Q: What does LDA (VWN) give for Nd2CuO4 in I4/mmm?
A: The calculated band gap is 0.0 eV.

Q: What does SCAN give for cubic Be4FeGe in F-43m, no. 216?
A: The calculated band gap is 0.0 eV.

Q: What does DFT-PBEsol give for Co2SiGe in Cm (+1.6% uniaxial strain along [001])?
A: The calculated band gap is 0.0 eV.

Task: estimate the PBEsol+U result for cubic Ba2NiO4 in Fd-3m, no. 227.
Answer: calculated band gap 0.0 eV

Task: estimate the DFT-r2SCAN result for rhombohedral Be2Zn5S7 in R3m, no. 160 ((0001) plane strained biaxially by +1%).
Answer: calculated band gap 3.1 eV

Task: estimate the DFT-PBEsol result for Yb2AgAuIn4 in Amm2 (+3% uniaxial strain along [010]).
Answer: calculated band gap 0.0 eV

Task: estimate the DFT-r2SCAN result for SiN in Pnnm (at 8 GPa).
Answer: calculated band gap 2.1 eV

Q: What does PBE0 give for ScGa2AlN4 in Pmm2?
A: The calculated band gap is 4.5 eV.